- CuMgAlTe₃ [P222₁]: r2SCAN+rVV10 calculated electronic band gap 1.6 eV